First-principles data

- Si(110) slab with H atoms on the remaining surface sites, band of the Si-H stretch of SiH bonded to Si (one mode per cell) at the reacting site after the step SiH2Cl* → SiH* + HCl(g) (at two bonded surface atoms (Si-SiH2Cl and Si-H)), cell area 1.3 nm²: PBEsol (remark: the product may have lower forms) bond length averaged over the stretching bonds 1.543 Å
- SiO₂ (amorphous, surface OH: 4.1 nm⁻²), band of the Si-O stretch of OH bonded to Si (mixed with the motion of the slab's own bonds; 3 modes per cell) at the reacting site before the step O-H* + Si(nPr)(OMe)3 → O-Si(nPr)(OMe)2* + MeOH, cell area 1.5 nm²: PBEsol (remark: one small patch, and a learned potential made the glass) bond length averaged over the stretching bonds 1.638 Å